{"formula": "Mg6AlBi", "sg": "Amm2, #38", "xc": "r2SCAN", "electric field gradient (EFG) Vzz at aluminum nuclei [×10²¹ V/m²]": -1.28, "η of the EFG at Al": 0.13, "magnitude of CQ(Al) [MHz]": 4.54, "highest nuclear quadrupole resonance frequency of aluminum [MHz]": 1.36, "electric field gradient (EFG) Vzz at bismuth nuclei [×10²¹ V/m²]": 18.1, "η of the EFG at Bi": 0.86}
{"formula": "LaMg5In7", "sg": "Imm2, #44", "xc": "r2SCAN", "electric field gradient (EFG) Vzz at lanthanum nuclei [×10²¹ V/m²]": -1.92, "η of the EFG at La": 0.17, "magnitude of CQ(La) [MHz]": 9.57, "highest nuclear quadrupole resonance frequency of lanthanum [MHz]": 2.04}
{"formula": "Rb4NaTl3Br8", "sg": "R-3m, #166", "xc": "r2SCAN+rVV10", "electric field gradient (EFG) Vzz at sodium nuclei [×10²¹ V/m²]": 0.086, "η of the EFG at Na": 0.00, "magnitude of CQ(Na) [MHz]": 0.216, "highest nuclear quadrupole resonance frequency of sodium [MHz]": 0.108, "electric field gradient (EFG) Vzz at thallium nuclei [×10²¹ V/m²]": 2.37, "η of the EFG at Tl": 0.85}
{"formula": "Mg3Ni6Ga2", "sg": "Im-3m, #229", "xc": "r2SCAN", "electric field gradient (EFG) Vzz at magnesium nuclei [×10²¹ V/m²]": 0.78, "η of the EFG at Mg": 0.00, "magnitude of CQ(Mg) [MHz]": 3.75, "highest nuclear quadrupole resonance frequency of magnesium [MHz]": 1.12, "electric field gradient (EFG) Vzz at nickel nuclei [×10²¹ V/m²]": -2.56, "η of the EFG at Ni": 0.85}
{"formula": "CsRbGeSe2S", "sg": "C2/m, #12", "xc": "r2SCAN+rVV10", "electric field gradient (EFG) Vzz at cesium nuclei [×10²¹ V/m²]": 4.66, "η of the EFG at Cs": 0.41, "magnitude of CQ(Cs) [MHz]": 0.387, "highest nuclear quadrupole resonance frequency of cesium [MHz]": 0.081, "electric field gradient (EFG) Vzz at rubidium nuclei [×10²¹ V/m²]": 3.01, "η of the EFG at Rb": 0.45}
{"formula": "Na2CrBr4", "sg": "C2/m, #12", "xc": "r2SCAN+U+rVV10", "electric field gradient (EFG) Vzz at sodium nuclei [×10²¹ V/m²]": -0.39, "η of the EFG at Na": 0.05, "magnitude of CQ(Na) [MHz]": 0.977, "highest nuclear quadrupole resonance frequency of sodium [MHz]": 0.489, "electric field gradient (EFG) Vzz at chromium nuclei [×10²¹ V/m²]": -5.86, "η of the EFG at Cr": 0.13}
{"formula": "InZrS2", "sg": "R3m, #160", "xc": "r2SCAN", "electric field gradient (EFG) Vzz at indium nuclei [×10²¹ V/m²]": 11.7, "η of the EFG at In": 0.00, "magnitude of CQ(In) [MHz]": 218, "highest nuclear quadrupole resonance frequency of indium [MHz]": 36.4, "electric field gradient (EFG) Vzz at zirconium nuclei [×10²¹ V/m²]": -2.25, "η of the EFG at Zr": 0.00}
{"formula": "NaLiLa2Ti4O12", "sg": "P1, #1", "xc": "r2SCAN", "electric field gradient (EFG) Vzz at sodium nuclei [×10²¹ V/m²]": -1.38, "η of the EFG at Na": 0.05, "magnitude of CQ(Na) [MHz]": 3.48, "highest nuclear quadrupole resonance frequency of sodium [MHz]": 1.74, "electric field gradient (EFG) Vzz at lithium nuclei [×10²¹ V/m²]": -0.156, "η of the EFG at Li": 0.36}
{"formula": "Mg3IrPd2Ga3", "sg": "P-62m, #189", "xc": "r2SCAN", "electric field gradient (EFG) Vzz at magnesium nuclei [×10²¹ V/m²]": 0.59, "η of the EFG at Mg": 0.97, "magnitude of CQ(Mg) [MHz]": 2.84, "highest nuclear quadrupole resonance frequency of magnesium [MHz]": 0.753, "electric field gradient (EFG) Vzz at gallium nuclei [×10²¹ V/m²]": -7.26, "η of the EFG at Ga": 0.29}
{"formula": "KNa(OH)2", "sg": "I4/mcm, #140", "xc": "r2SCAN", "electric field gradient (EFG) Vzz at potassium nuclei [×10²¹ V/m²]": 0.90, "η of the EFG at K": 0.00, "magnitude of CQ(K) [MHz]": 1.32, "highest nuclear quadrupole resonance frequency of potassium [MHz]": 0.658, "electric field gradient (EFG) Vzz at sodium nuclei [×10²¹ V/m²]": -1.29, "η of the EFG at Na": 0.00}
{"formula": "RaVSeS2", "sg": "Amm2", "xc": "r2SCAN+rVV10", "electric field gradient (EFG) Vzz at vanadium nuclei [×10²¹ V/m²]": -0.92, "η of the EFG at V": 0.82, "magnitude of CQ(V) [MHz]": 1.15, "highest nuclear quadrupole resonance frequency of vanadium [MHz]": 0.229, "electric field gradient (EFG) Vzz at selenium nuclei [×10²¹ V/m²]": -9.76, "η of the EFG at Se": 0.44}
{"formula": "PbSnTeO6", "sg": "P-31c, #163", "xc": "r2SCAN", "electric field gradient (EFG) Vzz at lead nuclei [×10²¹ V/m²]": -8.11, "η of the EFG at Pb": 0.00, "electric field gradient (EFG) Vzz at tin nuclei [×10²¹ V/m²]": 6.21, "η of the EFG at Sn": 0.00, "electric field gradient (EFG) Vzz at tellurium nuclei [×10²¹ V/m²]": 3.25, "η of the EFG at Te": 0.00}
{"formula": "ZrMnNiSi2", "sg": "I-4m2, #119", "xc": "r2SCAN", "electric field gradient (EFG) Vzz at silicon nuclei [×10²¹ V/m²]": -1.36, "η of the EFG at Si": 0.42}
{"formula": "KNaHfF6", "sg": "P-31c, #163", "xc": "r2SCAN", "electric field gradient (EFG) Vzz at potassium nuclei [×10²¹ V/m²]": 0.011, "η of the EFG at K": 0.00, "magnitude of CQ(K) [MHz]": 0.016, "highest nuclear quadrupole resonance frequency of potassium [MHz]": 0.008, "electric field gradient (EFG) Vzz at sodium nuclei [×10²¹ V/m²]": 0.44, "η of the EFG at Na": 0.00}
{"formula": "Ni8Zn2Sn", "sg": "C2/m, #12", "xc": "r2SCAN", "electric field gradient (EFG) Vzz at zinc nuclei [×10²¹ V/m²]": -1.21, "η of the EFG at Zn": 0.49, "magnitude of CQ(Zn) [MHz]": 3.56, "highest nuclear quadrupole resonance frequency of zinc [MHz]": 1.02, "electric field gradient (EFG) Vzz at tin nuclei [×10²¹ V/m²]": -2.09, "η of the EFG at Sn": 0.86}
{"formula": "Mn4Co8Ga3Al", "sg": "R-3m, #166", "xc": "r2SCAN", "electric field gradient (EFG) Vzz at aluminum nuclei [×10²¹ V/m²]": 0.50, "η of the EFG at Al": 0.00, "magnitude of CQ(Al) [MHz]": 1.78, "highest nuclear quadrupole resonance frequency of aluminum [MHz]": 0.533}
{"formula": "Rb4PbO4", "sg": "P-1, #2", "xc": "r2SCAN", "electric field gradient (EFG) Vzz at lead nuclei [×10²¹ V/m²]": -7.36, "η of the EFG at Pb": 0.67}
{"formula": "Li2Tl(CO3)(PO4)", "sg": "P21/m", "xc": "r2SCAN", "electric field gradient (EFG) Vzz at carbon nuclei [×10²¹ V/m²]": 3.27, "η of the EFG at C": 0.37, "electric field gradient (EFG) Vzz at phosphorus nuclei [×10²¹ V/m²]": 0.63, "η of the EFG at P": 0.65}
{"formula": "La2Cu2Au3", "sg": "Cmcm, #63", "xc": "r2SCAN", "electric field gradient (EFG) Vzz at copper nuclei [×10²¹ V/m²]": 0.58, "η of the EFG at Cu": 0.81, "magnitude of CQ(Cu) [MHz]": 3.08, "highest nuclear quadrupole resonance frequency of copper [MHz]": 1.70}
{"formula": "Sc6CuSb2", "sg": "P-62m, #189", "xc": "r2SCAN", "electric field gradient (EFG) Vzz at copper nuclei [×10²¹ V/m²]": 2.11, "η of the EFG at Cu": 0.00, "magnitude of CQ(Cu) [MHz]": 11.2, "highest nuclear quadrupole resonance frequency of copper [MHz]": 5.61, "electric field gradient (EFG) Vzz at antimony nuclei [×10²¹ V/m²]": -0.60, "η of the EFG at Sb": 0.00}
{"formula": "BaRh(SO4)2", "sg": "P-1", "xc": "r2SCAN", "electric field gradient (EFG) Vzz at barium nuclei [×10²¹ V/m²]": -16.6, "η of the EFG at Ba": 0.56, "magnitude of CQ(Ba) [MHz]": 94.9, "highest nuclear quadrupole resonance frequency of barium [MHz]": 49.9, "electric field gradient (EFG) Vzz at rhodium nuclei [×10²¹ V/m²]": -6.98, "η of the EFG at Rh": 0.32}
{"formula": "NiV2O6", "sg": "Amm2, #38", "xc": "r2SCAN+U", "electric field gradient (EFG) Vzz at nickel nuclei [×10²¹ V/m²]": 5.21, "η of the EFG at Ni": 0.08, "magnitude of CQ(Ni) [MHz]": 20.4, "highest nuclear quadrupole resonance frequency of nickel [MHz]": 10.2}
{"formula": "LaCoPd2Ga4", "sg": "R-3m, #166", "xc": "r2SCAN", "electric field gradient (EFG) Vzz at lanthanum nuclei [×10²¹ V/m²]": 5.88, "η of the EFG at La": 0.02, "magnitude of CQ(La) [MHz]": 29.3, "highest nuclear quadrupole resonance frequency of lanthanum [MHz]": 6.27, "electric field gradient (EFG) Vzz at cobalt nuclei [×10²¹ V/m²]": 0.83, "η of the EFG at Co": 0.11}
{"formula": "C15H11MnN12", "sg": "P-1, #2", "xc": "r2SCAN+rVV10", "electric field gradient (EFG) Vzz at manganese nuclei [×10²¹ V/m²]": 3.71, "η of the EFG at Mn": 0.97, "magnitude of CQ(Mn) [MHz]": 29.6, "highest nuclear quadrupole resonance frequency of manganese [MHz]": 7.87}